r²SCAN run on Nb4C2N in I4/mmm finished: mass per unit volume = 7.85 g cm⁻³, E_compound − E_competing phases = 99 meV atom⁻¹, cohesive energy = 7.30 eV atom⁻¹, density of states at the Fermi level = 0.42 per eV per atom
r²SCAN run on Cr2 O6 Rh1 in No. 136, (101) facet finished: workfunction = 6.63 eV
r²SCAN run on N48 U1 W23 in No. 21, (010) facet finished: surface energy = 1.37 J m⁻²
the study of doping limits (r2SCAN, against HSE06's band edges) run on Cu1 P1 Se1 in No. 60 finished: p-type doping limit relative to the valence band maximum = -0.94 eV, n-type dopability limit below the conduction-band minimum (CBM) = 0.69 eV
r²SCAN run on Zr7Sn15TcSbO48 in P1 finished: magnetic moment = 0.06 Bohr magnetons per atom
r2SCAN+rVV10 run on Bi2 Nb5 Te2 in No. 53, (010) facet finished: surface energy = 0.27 J m⁻²
r²SCAN run on Ni1 O2 Sr1 in No. 63, spin polarization neglected finished: mass per unit volume = 5.35 g cm⁻³, cohesive energy = 5.11 eV atom⁻¹
r2SCAN+rVV10 run on As3 Cs1 Zn4 in No. 123 finished: bulk modulus B = 42 GPa
PBEsol run on F3 O6 Sb1 Ta2 in No. 23 finished: largest {hkl} Wulff area fraction = 56 %, Wulff shape flatness = 1.03
HSE06 run on Ga(NH2)F2 in Cc finished: calculated minimum direct band gap = 6.16 eV, calculated E_g (with SOC) = 6.16 eV
r²SCAN run on Hg1 N1 Ti2 in No. 63 finished: magnetic moment = 0.00 Bohr magnetons per atom
r2SCAN+rVV10 run on Cs2PtSn3 in P-62m finished: magnetic moment = 0.00 Bohr magnetons per atom
r²SCAN run on scheelite LaNbO4, (001) facet, atoms: as cut, against: InP finished: semilocal ionisation potential IP = E_vac − E_V = 7.71 eV, electron affinity (semilocal DFT) = 3.03 eV, ΔE_c relative to InP without a hybrid functional = 1.30 eV, hole injection barrier from InP without a hybrid functional = 2.34 eV, minimum band offset relative to InP (semilocal DFT) = 1.30 eV
r²SCAN run on MgCl2 in Pnnm finished: magnetic moment = 0.00 Bohr magnetons per atom
r²SCAN run on Al2 Cd2 Hf8 N5 in No. 164 finished: ΔE_f = -1.22 eV atom⁻¹
r2SCAN+rVV10 run on Zn2SbI in I-42d finished: mass per unit volume = 5.19 g cm⁻³, E_compound − E_competing phases = 40 meV atom⁻¹, cohesive energy = 2.14 eV atom⁻¹